formula & functional & remark & result \\
\hline
AlAs(110) (F4̄3m)/BeS(110) (F4̄3m) stack & r²SCAN+rVV10 & - & ideal work of separation 0.177 J m-2; minimum atom–atom distance between film and substrate 2.26 angstrom; dipole potential step across the interface 0.228 eV \\
Cu(110) (Fm3̄m)/SrO(100) (Fm3̄m) stack, coincidence cell 2 & r²SCAN+rVV10 & this method failed a lab check: work of separation & ideal work of separation 1.42 J m-2 \\
In(101) (I4/mmm)/Ga₂O₃(0001) (R3̄c) stack & r²SCAN+rVV10 & this method failed a lab check: work of separation & ideal work of separation 1.00 J m-2 \\
I4/mmm Gd2BiO2(001) on F-43m ZnS(100) & r²SCAN+rVV10 & this method failed a lab check: work of separation & ideal work of separation 2.62 J m-2 \\